KNaGdTaO5 (space group P4/nmm) | r²SCAN and HSE06 | static dielectric constant 13.1
SrCuP2O7 (space group P2_1/c) | r²SCAN and HSE06 | static dielectric constant 7.2